Calculated properties

aluminium nitride (AlN), +1.6% uniaxial strain along [0001], other dimensions held
functional: PET-OMat-S (machine-learned potential)
lowest zone-center optical phonon frequency (negative if imaginary): 234.8 cm-1

wurtzite magnesium telluride, started as Cmc21
functional: PBE
lowest zone-center optical phonon frequency (negative if imaginary): 39.29 cm-1
mean high-frequency relative permittivity: 5.481

rock-salt indium mononitride [Fm3̄m, cubic], -1.5% biaxial strain in the (001) plane
functional: RPBE
lowest zone-center optical phonon frequency (negative if imaginary): 170.0 cm-1

Au2Cu2In3Sn [Pmm2]
functional: PBE
lowest zone-center optical phonon frequency (negative if imaginary): 32.49 cm-1

LaAlSe3 [I-4m2]
functional: PET-OMat-S+D3(BJ) (machine-learned potential)
lowest zone-center optical phonon frequency (negative if imaginary): 14.41 cm-1

Zn₂SrPAs [P4mm, tetragonal]
functional: PET-OMAD-S (machine-learned potential)
lowest zone-center optical phonon frequency (negative if imaginary): 73.46 cm-1

ZnHgSeTe [Pmm2]
functional: PET-OMAD-S (machine-learned potential)
lowest zone-center optical phonon frequency (negative if imaginary): 29.65 cm-1

L12 Rh₃Nb
functional: PBE
lowest zone-center optical phonon frequency (negative if imaginary): 143.8 cm-1

Si2C3 [I-4m2], -2.4% uniaxial strain along [001]
functional: PBEsol
lowest zone-center optical phonon frequency (negative if imaginary): 226.7 cm-1

Ga4TeSeS2 [P3m1]
functional: PBE+D3(BJ)
lowest zone-center optical phonon frequency (negative if imaginary): 21.32 cm-1

cubic strontium hafnium oxide
functional: PBE
lowest zone-center optical phonon frequency (negative if imaginary): -37.61 cm-1

Sn₂Os₃La [P6/mmm, hexagonal]
functional: PET-OMat-S (machine-learned potential)
lowest zone-center optical phonon frequency (negative if imaginary): -87.85 cm-1

CsH2PO4 [P21], -1.6% biaxial strain in the (001) plane
functional: PBEsol
lowest zone-center optical phonon frequency (negative if imaginary): 33.05 cm-1
mean high-frequency relative permittivity: 2.472
mean long-wavelength refractive index: 1.572
observed: unstrained CsH2PO4 (P21/m): refractive index = 1.524 (at 589 nm, greatest principal value, optical microscopy)

HgMg₂SeTe₂ [I4̄m2, tetragonal], on the lattice of Cd2HgSeTe2
functional: PET-OMAD-S (machine-learned potential)
lowest zone-center optical phonon frequency (negative if imaginary): 22.83 cm-1

wurtzite magnesium monosulfide [P6₃mc, hexagonal], +1.6% biaxial strain in the (0001) plane
functional: PBEsol
lowest zone-center optical phonon frequency (negative if imaginary): 90.91 cm-1
mean high-frequency relative permittivity: 4.126
mean long-wavelength refractive index: 2.031
extraordinary minus ordinary refractive index: 0.034
observed: unstrained MgS (Fm-3m): refractive index = 2.271 (at 589 nm, 298 K); unstrained MgS (rock-salt, Fm-3m): electronic permittivity = 5.11

Nb₂CaSe₆ [P4₂/mnm, tetragonal]
functional: SevenNet-0 (machine-learned potential)
lowest zone-center optical phonon frequency (negative if imaginary): -55.69 cm-1

ordered Ga₀.₅Al₀.₅ [R3̄m, rhombohedral], -3% biaxial strain in the (0001) plane, other dimensions held
functional: PET-OMAD-S (machine-learned potential)
lowest zone-center optical phonon frequency (negative if imaginary): 102.1 cm-1

Al₂GaSrSi [P3̄m1, trigonal]
functional: PET-MAD-S 1.6 (machine-learned potential)
lowest zone-center optical phonon frequency (negative if imaginary): 35.78 cm-1

ZrS3 [P21/m], +1% biaxial strain in the (001) plane
functional: MACE-MPA-0+D3(BJ) (machine-learned potential)
lowest zone-center optical phonon frequency (negative if imaginary): 60.94 cm-1

wurtzite boron monoarsenide [P6₃mc, hexagonal]
functional: PBE
lowest zone-center optical phonon frequency (negative if imaginary): 133.8 cm-1

lithium bromide (LiBr) [I4/mmm, tetragonal], on the lattice of LiCl
functional: LDA
lowest zone-center optical phonon frequency (negative if imaginary): 66.06 cm-1

spinel magnesium indium selenide
functional: PBE+D3(BJ)
lowest zone-center optical phonon frequency (negative if imaginary): 36.88 cm-1
extraordinary minus ordinary refractive index: 0.000

AgLiSb₂O₆ [R32, rhombohedral]
functional: MACE-MPA-0 (machine-learned potential)
lowest zone-center optical phonon frequency (negative if imaginary): -173.5 cm-1

L12 FePd₃
functional: PW91
lowest zone-center optical phonon frequency (negative if imaginary): 134.4 cm-1

SiO2 [Imma], +0.8% biaxial strain in the (100) plane
functional: r²SCAN
lowest zone-center optical phonon frequency (negative if imaginary): -47.45 cm-1

Sc₇BN₈ [Cmmm, orthorhombic]
functional: PET-OMAD-S (machine-learned potential)
lowest zone-center optical phonon frequency (negative if imaginary): -590.2 cm-1

HfSi [Cmmm], on the lattice of TiSi
functional: PET-OMat-S (machine-learned potential)
lowest zone-center optical phonon frequency (negative if imaginary): 156.6 cm-1

Sc₂LuN₃ [Immm, orthorhombic], +2.4% uniaxial strain along [001]
functional: PBE
lowest zone-center optical phonon frequency (negative if imaginary): 150.4 cm-1

Ni6PbSb [P4/mmm]
functional: MACE-MPA-0 (machine-learned potential)
lowest zone-center optical phonon frequency (negative if imaginary): 83.81 cm-1

wurtzite SiGe [P63mc], -1.2% uniaxial strain along [0001]
functional: GFN1-xTB (tight binding)
lowest zone-center optical phonon frequency (negative if imaginary): 60.57 cm-1

Al₂Zn₃O₆ [R3m, rhombohedral]
functional: SevenNet-l3i5 (machine-learned potential)
lowest zone-center optical phonon frequency (negative if imaginary): 61.83 cm-1

antifluorite dilithium telluride [Fm3̄m, cubic], +2.25% uniaxial strain along [001], other dimensions held
functional: PBE
lowest zone-center optical phonon frequency (negative if imaginary): 235.8 cm-1